DFT results

AlIr [Pm-3m], hop of a host Ir atom into an adjacent Ir vacancy, jump vector (1, 0, 0) in fractional coordinates, jump length 2.99 Å by DFT (r2SCAN) (remark: not checked against measurements) -> energy barrier Eb 5.11 eV